AuKO$_{2}$ (space group Cmcm, No. 63)
functional: PBEsol
density ρ: 5.784 g/cm³
avg. NN distance r$_{NN}$: 2.181 Å
unit-cell edge length a: 4.277 Å
lattice constant b: 11.89 Å
c-axis length: 6.052 Å
average distance from the K site to its 6 nearest neighbors: 2.765 Å
expt.: AuKO2 (Pmmm): density = 7.06 g/cm³ (X-ray powder diffraction)

Ba3SnO4 (space group Amm2)
functional: HSE06
density ρ: 6.127 g/cm³
avg. NN distance r$_{NN}$: 2.418 Å
lattice constant b: 7.944 Å
c-axis length: 7.750 Å
average distance from the Sn site to its 2 nearest neighbors: 2.038 Å

Ag$_{2}$CoSb$_{8}$ (space group P$\bar{1}$, No. 2)
functional: PBEsol
density ρ: 7.832 g/cm³
avg. NN distance r$_{NN}$: 2.608 Å
unit-cell edge length a: 5.637 Å
lattice constant b: 6.618 Å
c-axis length: 7.567 Å
average distance from the Ag site to its 7 nearest neighbors: 2.904 Å

As$_{2}$GaIn (space group Pmc2$_{1}$, No. 26)
functional: HSE06
density ρ: 5.429 g/cm³
avg. NN distance r$_{NN}$: 2.505 Å
unit-cell edge length a: 4.145 Å
lattice constant b: 7.216 Å
c-axis length: 6.838 Å
average distance from the In site to its 4 nearest neighbors: 2.629 Å

Ge$_{2}$NbPt$_{2}$ (space group I4/mmm, No. 139)
functional: r²SCAN
density ρ: 12.56 g/cm³
avg. NN distance r$_{NN}$: 2.541 Å
unit-cell edge length a: 3.908 Å
c-axis length: 10.88 Å
average distance from the Pt site to its 4 nearest neighbors: 2.486 Å

CoPd3In2 (space group Cm)
functional: PBEsol
density ρ: 10.71 g/cm³
avg. NN distance r$_{NN}$: 2.654 Å
unit-cell edge length a: 12.09 Å
lattice constant b: 3.894 Å
c-axis length: 8.003 Å
conventional unit cell angle β: 91.35 deg

Ag$_{3}$Al$_{2}$PdZr$_{2}$ (space group P3m1, No. 156)
functional: r²SCAN
density ρ: 7.614 g/cm³
avg. NN distance r$_{NN}$: 2.692 Å
unit-cell edge length a: 4.434 Å
c-axis length: 8.534 Å
average distance from the Ag site to its 11 nearest neighbors: 2.855 Å

Hf2Mo3Fe (space group R-3m)
functional: PBEsol
density ρ: 11.75 g/cm³
avg. NN distance r$_{NN}$: 2.741 Å
unit-cell edge length a: 5.182 Å
c-axis length: 12.78 Å
average distance from the Mo site to its 6 nearest neighbors: 2.595 Å

BaMg$_{3}$O$_{4}$ (space group Cmmm, No. 65)
functional: r²SCAN
density ρ: 4.616 g/cm³
avg. NN distance r$_{NN}$: 2.219 Å
unit-cell edge length a: 6.611 Å
lattice constant b: 9.271 Å
c-axis length: 3.219 Å
average distance from the Mg site to its 6 nearest neighbors: 2.255 Å

CdCu2ZnO4 (space group Cmmm)
functional: r²SCAN
density ρ: 7.360 g/cm³
avg. NN distance r$_{NN}$: 2.136 Å
unit-cell edge length a: 6.207 Å
lattice constant b: 8.709 Å
c-axis length: 3.079 Å
average distance from the Cu site to its 6 nearest neighbors: 2.185 Å

Mg$_{5}$Se$_{4}$Te$_{2}$Zn (space group P3m1, No. 156)
functional: HSE06
density ρ: 3.748 g/cm³
avg. NN distance r$_{NN}$: 2.595 Å
unit-cell edge length a: 4.292 Å
c-axis length: 21.05 Å
average distance from the Zn site to its 3 nearest neighbors: 2.576 Å

Zr4FeN2 (space group Cmcm), spins alternating (001) planes
functional: PBEsol
density ρ: 7.301 g/cm³
avg. NN distance r$_{NN}$: 2.293 Å

Ga$_{2}$Y (space group Cmcm, No. 63)
functional: r²SCAN
density ρ: 5.907 g/cm³
avg. NN distance r$_{NN}$: 2.892 Å
unit-cell edge length a: 4.532 Å
lattice constant b: 14.71 Å
c-axis length: 3.850 Å
average distance from the Ga site to its 12 nearest neighbors: 3.171 Å

CoGe$_{8}$Pt (space group C222, No. 21)
functional: r²SCAN
density ρ: 8.258 g/cm³
avg. NN distance r$_{NN}$: 2.452 Å
unit-cell edge length a: 5.750 Å
lattice constant b: 10.21 Å
c-axis length: 5.719 Å
average distance from the Ge site to its 2 nearest neighbors: 2.514 Å

Cl$_{4}$K$_{2}$Ni (space group I4/mmm, No. 139)
functional: r²SCAN
density ρ: 2.575 g/cm³
avg. NN distance r$_{NN}$: 2.614 Å
unit-cell edge length a: 4.834 Å
c-axis length: 15.38 Å
d$_{avg}$ (Cl site to first-shell neighbours): 2.414 Å

BiFeO$_{6}$Tl$_{2}$ (space group R3, No. 146)
functional: HSE06
remark: not the ground state
density ρ: 9.392 g/cm³
avg. NN distance r$_{NN}$: 2.101 Å
unit-cell edge length a: 5.632 Å
c-axis length: 14.86 Å
average distance from the Tl site to its 6 nearest neighbors: 2.297 Å